Computed values

With DFT-r2SCAN, we obtain for an Al atom occupying an Y lattice site in bixbyite yttrium(III) oxide (charge +2, C2 symmetry, atom: the defect's Al, with 4 O as neighbours) an on-site force constant (stiffest axis, with all other atoms held) of 19.7 eV/Å², an on-site force constant (middle axis, with all other atoms held) of 18.6 eV/Å² and an on-site force constant (softest axis, with all other atoms held) of 16.5 eV/Å².
With DFT-r2SCAN, we obtain for a missing La atom neighboring an interstitial H atom in hexagonal lanthanum(III) oxide (charge -2, C1 but nearly Cs symmetry, atom: the defect's H, with 1 O as neighbours) an on-site force constant (stiffest axis, with all other atoms held) of 48.5 eV/Å², an on-site force constant (middle axis, with all other atoms held) of 1.36 eV/Å², an on-site force constant (softest axis, with all other atoms held) of 0.96 eV/Å² and a harmonic zero-point energy with H less that with D of 83 meV.